DFT results

* ZrHf2CuN [P4/mmm]: GGA-PBEsol density of states within about 0.2 eV of the Fermi level 0.468 states/eV per atom, shear modulus (Hill average) 94.32 GPa, Young's modulus (Hill average) 238.2 GPa, elastic constant C11 345.4 GPa, elastic constant C12 85.91 GPa, elastic constant C13 75.53 GPa
* ordered Ga0.6In0.4Bi [I-4m2], +2.4% biaxial strain in (100), no Poisson relaxation: r2SCAN+SOC density of states within about 0.2 eV of the Fermi level 0.133 states/eV per atom
* NiPtH6 [R-3]: r²SCAN lowest optical phonon at the zone centre (negative if imaginary) 160.1 cm⁻¹
* ZnTi5 [P-6m2]: r2SCAN+SOC volume 16.9 Å³/atom